First-principles data

Calculations on tetragonal Rb$_3$KPo$_2$ [P$\bar{4}$m2, tetragonal] with r2SCAN+rVV10 yield a field gradient Vzz (K) of 0.129 ×10²¹ V/m², a field gradient's asymmetry (K) of 0.00, a quadrupole coupling size (K) of 0.188 MHz, a highest NQR line (K) of 0.094 MHz, a field gradient Vzz (Po) of 5.36 ×10²¹ V/m² and a field gradient's asymmetry (Po) of 0.99.
Calculations on orthorhombic aluminum phosphate [Ima2, orthorhombic] with r2SCAN+SOC yield a valence spin splitting of 0.00 meV and a conduction spin splitting of 0.00 meV.
Calculations on monoclinic NaLiZn$_2$Cl$_6$ [C2/c, monoclinic] with r2SCAN+rVV10 yield an electron mass (along b) of 0.53 m_e and an electron mass (across that direction) of 0.47 m_e.
Calculations on trigonal K$_3$FeOs$_2$O$_9$ [P$\bar{3}$m1, trigonal] with HSE06 yield a sizes of the largest moments within atomic spheres (Fe) of 4.00 μB and a sizes of the largest moments within atomic spheres (Os) of 0.67 μB.
With r2SCAN+U+rVV10, we obtain for triclinic MgCo$_5$MnO$_{12}$ [P1, triclinic] a net moment of 0.00 μB/atom.
With r²SCAN, we obtain for ZrRu2RhB [P4/mmm] a plasma frequency of 4.15 eV, a rms Fermi velocity of 5.21 ×10⁵ m/s, a resistivity times mean free path of 15.5 ×10⁻¹⁶ Ω m², a lowest plasma frequency of 3.54 eV, a highest plasma frequency of 4.42 eV and a resistivity times mean free path along best axis of 13.9 ×10⁻¹⁶ Ω m².
Calculations on hexagonal Mg$_4$NiIrIn$_2$ [P$\bar{6}$m2, hexagonal] with r²SCAN yield an absorption of a small sphere in water (400 to 700 nm) of 19 μm²/μm³ and an absorption of a small sphere in water (700 to 1350 nm) of 6.4 μm²/μm³.
Calculations on orthorhombic CaMo$_2$O(PO$_4$)$_2$ [Pnma, orthorhombic] with r2SCAN+U yield a bulk modulus of 98 GPa.
With r²SCAN, we obtain for Sr6CuRu2O12 [C2/m] an electron mass (along b) of 22 m_e and an electron mass (at 24° from [101]) of 37 m_e.
With r²SCAN, we obtain for monoclinic EuSnF$_7$ [P2$_1$, monoclinic] a magnetisation of 0.50 T.
Calculations on orthorhombic AgTe$_2$Se$_3$ [Immm, orthorhombic] with r2SCAN+rVV10 yield a nearest neighbours (Ag–Se) of 2.71 Å and a nearest neighbours (Te–Se) of 2.84 Å.
With r²SCAN, we obtain for Ca2SnO4 [P42/ncm] an energy of formation of -2.66 eV/atom.
With r²SCAN, we obtain for BaMgPdGe2 [I-4m2] a mean interband ε2 from 800 to 2500 nm of 18.
With r²SCAN, we obtain for monoclinic Hf$_3$Pd$_2$Al$_4$ [C2/m, monoclinic] an interband ε2 (0.5 eV) of 73, an interband ε2 (0.75 eV) of 49, an interband ε2 (1 eV) of 30, an interband ε2 (1.25 eV) of 21, an interband ε2 (1.5 eV) of 19 and an interband ε2 (2 eV) of 18.
Calculations on tetragonal RhPtGa$_2$ [P4/mmm, tetragonal] with r²SCAN yield a mean Bader charge (Rh) of -0.50 e, a mean Bader charge (Pt) of -0.95 e and a mean Bader charge (Ga) of 0.73 e.
Calculations on orthorhombic NaBa$_3$Nd$_3$Si$_6$O$_{20}$ [Ama2, orthorhombic] with r²SCAN yield a volume of 15.3 Å³/atom.
Calculations on tetragonal Sc$_5$AlSb$_2$ [I4/mcm, tetragonal] with r²SCAN yield a mean Bader basin volume (Sc) of 14.1 Å³, a mean Bader basin volume (Al) of 30.0 Å³ and a mean Bader basin volume (Sb) of 38.7 Å³.
With r²SCAN, we obtain for Ca3Pd3Ga2 [Cmcm] a reflectance (450 nm) of 50 %, a reflectance (550 nm) of 64 %, a reflectance (633 nm) of 67 % and a reflectance (650 nm) of 68 %.
Calculations on monoclinic Mg$_2$RhAu$_3$ [Pm, monoclinic] with r²SCAN yield a shear modulus of 31.7 GPa, a Young's modulus of 87.5 GPa, a Poisson ratio of 0.38, a density of 12.3 g/cm³, a hydrostatic bulk modulus of 121 GPa and a universal anisotropy index of 0.57.
Calculations on tetragonal AcBi$_2$O$_4$Br [P4/mmm, tetragonal] with r2SCAN shifted to the HSE06 gap yield a refractive index at 589 nm (across c) of 2.44 and a refractive index at 589 nm (along c) of 2.23.
With r²SCAN, we obtain for rhombohedral Cu$_3$Ir$_3$S$_8$ [R$\bar{3}$m, rhombohedral] a mean interband ε2 from 800 to 2500 nm of 15.
Calculations on monoclinic scandium(III) sulfide [C2/m, monoclinic] with HSE06 yield a calculated band gap of 1.91 eV. Measurements on Sc2S3 (Fddd) find a band gap of 2.8 eV.
Calculations on trigonal Ti$_6$Sn$_2$C [P$\bar{3}$m1, trigonal] with r²SCAN yield an interband ε2 (3 eV) of 13 and an interband ε2 (5 eV) of 11.
With r²SCAN, we obtain for orthorhombic LaMgNiAl [Cmc2$_1$, orthorhombic] a shear modulus of 39.8 GPa, a Young's modulus of 99.8 GPa, a Poisson ratio of 0.25, a density of 5.07 g/cm³, a hydrostatic bulk modulus of 67.4 GPa and a universal anisotropy index of 0.37.
Calculations on orthorhombic SrGa$_2$Sn [Pnma, orthorhombic] with r²SCAN yield an electrons per atom (filled shells, Ga 4s) of 1.2, a band centre from the Fermi level (filled shells, Ga 4s) of -6.50 eV, an electrons per atom (filled shells, Ga 4p) of 2.4, a band centre from the Fermi level (filled shells, Ga 4p) of -3.08 eV, an electrons per atom (filled shells, Sn 5s) of 1.4 and a band centre from the Fermi level (filled shells, Sn 5s) of -7.37 eV.
With r²SCAN, we obtain for tetragonal In$_{14}$GaBi [P4/mmm, tetragonal] a nearest neighbours (In–Ga) of 3.24 Å, a nearest neighbours (In–In) of 3.26 Å and a nearest neighbours (In–Bi) of 3.34 Å.
With r²SCAN, we obtain for CaGeP2 [I-42d] a nearest neighbours (Ge–P) of 2.31 Å and a nearest neighbours (Ca–P) of 2.89 Å.
With r2SCAN+rVV10, we obtain for orthorhombic Bi$_2$Se$_2$S [Pnma, orthorhombic] a shear modulus of 15.4 GPa, a Young's modulus of 40.4 GPa, a Poisson ratio of 0.31, a density of 7.47 g/cm³, a hydrostatic bulk modulus of 33.7 GPa and a universal anisotropy index of 4.4.
With r2SCAN+rVV10, we obtain for monoclinic Tl$_2$NpI$_4$Br$_2$ [C2/m, monoclinic] a distance to the next valence band of its spin of 0.00 eV.
With r²SCAN, we obtain for cubic NiRhB [F$\bar{4}$3m, cubic] a plasma frequency of 7.22 eV, a rms Fermi velocity of 5.55 ×10⁵ m/s and a resistivity times mean free path of 5.66 ×10⁻¹⁶ Ω m².
Calculations on orthorhombic Cu$_2$CdGeTe$_2$S$_2$ [Fmm2, orthorhombic] with r²SCAN yield an electrons per atom (filled shells, Cu 3d) of 9.8, a band centre from the valence band top (filled shells, Cu 3d) of -2.21 eV, an electrons per atom (filled shells, Cd 4d) of 10, a band centre from the valence band top (filled shells, Cd 4d) of -9.19 eV, an electrons per atom (filled shells, Ge 4s) of 1.4 and a band centre from the valence band top (filled shells, Ge 4s) of -10.20 eV.
Calculations on trigonal KTlWF$_6$ [P$\bar{3}$1c, trigonal] with r2SCAN+U shifted to the HSE06 gap yield a calculated onset above band gap of 1.27 eV, an onset of direct absorption at 10 per μm of 5.79 eV, a direct absorption at 589 nm of 0.19 per μm and an efficiency of an ideal solar cell 0.5 μm thick by direct absorption of 2.6 %.